Simulation summary

[rev-vdW-DF2] reaction Ta((CH3)3CN)(N(CH3)2)* → Ta((CH3)3CN)* + N(CH3)2* on Al-terminated Al3Ta(110) (remark: an earlier saddle may be higher): length of the breaking Ta-C bond in the transition state = 3.24 Å, rigid-slab imaginary frequency at the first-order saddle point, given as a positive number = 139 1/cm, net atomic Bader charges summed over the adsorbate in the transition state = -1.53 e, zero-point vibrational energy correction to the forward reaction barrier = -0.07 eV
[rev-vdW-DF2] Ta(CH₃)₃Cl₂* → Ta(CH₃)₂Cl₂* + CH₃* on Si-terminated TaSi₂(101̄2): length of the breaking Ta-C bond in the transition state = 3.19 Å, rigid-slab imaginary frequency at the first-order saddle point, given as a positive number = 151 1/cm, net atomic Bader charges summed over the adsorbate in the transition state = -1.18 e, zero-point vibrational energy correction to the forward reaction barrier = -0.04 eV